formula & space group & system & theory & calculated widest gap in the density of states around EF [eV] & calculated electronic gap between occupied and empty levels [eV] \\
\hline
FrAt & Pm-3m & I substituting for At, 1 in 16 & DFT (PBEsol) & 2.564 & 2.564 \\